According to GGA-PBEsol, Sc substituting for Ca (site 1 of 2) in Ca2ZnTeO6 in R3 (1 in 6) has a substitution energy E_sub of -0.5 eV. At the vdW-DF3-opt2 level, a S-for-Se substitution in CsHg2InSe4 in I222 (1 out of 16) (remark: doubtful: it includes the strain energy of another functional's geometry) shows a substitution energy E_sub of -0.2 eV. According to TM, a Ge-for-Al substitution (site 2 of 3) in CoAl5 in P-3m1 (1 out of 20) (remark: doubtful: it includes the strain energy of another functional's geometry) has a substitution energy E_sub of 0.2 eV. According to r²SCAN, Ge substituting for Ta in M-YTaO4 in C2/c (1 in 4) has a substitution energy E_sub of 7.0 eV. According to r2SCAN+SOC, a La-for-Sr substitution (15-fold site) in Sr3PtSn3 in P-1 (1 out of 12) (remark: doubtful: it includes the strain energy of another functional's geometry) has a substitution energy E_sub of -0.5 eV. At the GGA-PBEsol level, a Te-for-Se substitution in PtBi2Se in R-3m (1 out of 7) shows a substitution energy E_sub of 0.3 eV. According to mBEEF, Ce substituting for Th in Rb2CaThSe4 in P2/m (1 in 4) (remark: doubtful: it includes the strain energy of another functional's geometry) has a substitution energy E_sub of 0.5 eV. According to PET-MAD-S 1.6 (machine-learned potential), a Si-for-P substitution (8-fold site) in α-WP2 (1 out of 24) has a substitution energy E_sub of 0.0 eV. At the BEEF-vdW level, a Sb-for-Ge substitution (site 1 of 3) in Ge5Te6 in C2/m (1 out of 15) (remark: doubtful: it includes the strain energy of another functional's geometry) shows a substitution energy E_sub of -0.3 eV. At the r²SCAN level, P substituting for N in TiMoN2 in P-3m1 (1 in 18) shows a substitution energy E_sub of 3.1 eV. At the r2SCAN+SOC level, As substituting for Sb in SrRu4Sb12 in Im-3 (1 in 24) (remark: doubtful: it includes the strain energy of another functional's geometry) shows a substitution energy E_sub of 0.0 eV. According to BEEF-vdW, a W-for-Ca substitution in K2NiF4-type Ca2SiO4 in I4/mmm (1 out of 10) (remark: doubtful: it includes the strain energy of another functional's geometry) has a substitution energy E_sub of 9.4 eV. According to r2SCAN+D3(BJ)-ATM, a Sn-for-In substitution (site 2 of 6) in In6NP4As in P3m1 (1 out of 18) (remark: doubtful) has a substitution energy E_sub of 0.9 eV. At the r2SCAN+D3(BJ) level, a Pb-for-Zr substitution (site 1 of 3) in Zr5P2Se4 in C2/m (1 out of 15) shows a substitution energy E_sub of 3.5 eV. At the SevenNet-0 (machine-learned potential) level, a Sn-for-Ge substitution in Ba2GeP2 in P2_1/c (1 out of 8) shows a substitution energy E_sub of 0.2 eV. According to SG4, a Hf-for-Y substitution in MgYSc4 in P4/mmm (1 out of 4) (remark: doubtful: it includes the strain energy of another functional's geometry) has a substitution energy E_sub of 0.3 eV. According to GGA-PBEsol, a Cl-for-Se substitution in ordered Al2CS0.5Se0.5 in I-4 (1 out of 8) has a substitution energy E_sub of 0.6 eV. According to LDA, Pt substituting for Ag in Ag3AsO4 in P-43n (1 in 12) (remark: doubtful: it includes the strain energy of another functional's geometry) has a substitution energy E_sub of 1.0 eV. At the PET-OMat-S (machine-learned potential) level, a Pt-for-Co substitution (next to 4 Al, 4 Co and 4 Ta) in Ta2Co3Al3 in P-4m2 (1 out of 12) shows a substitution energy E_sub of -1.1 eV. At the AM05 level, a Cd-for-Zn substitution in ordered Zn2Sn0.5Ge0.5O4 in I-4m2 (1 out of 8) (remark: doubtful: it includes the strain energy of another functional's geometry) shows a substitution energy E_sub of 1.0 eV. At the MACE-MPA-0 (machine-learned potential) level, Sb substituting for B in CuBS2 in I-42d (1 in 8) shows a substitution energy E_sub of 2.4 eV. According to GGA-PBEsol, W substituting for Hf (site 1 of 2) in CaHf3Pd12 in P4/mmm (1 in 6) has a substitution energy E_sub of 3.7 eV. At the r2SCAN+SOC level, an Y-for-Sr substitution (site 1 of 2) in Sr2Bi2O7 in Imma (1 out of 8) shows a substitution energy E_sub of -2.5 eV. According to rMS-RPBEl, a Ge-for-O substitution (site 2 of 2) in ramsdellite TiO2 (1 out of 16) (remark: doubtful: it includes the strain energy of another functional's geometry) has a substitution energy E_sub of 6.7 eV.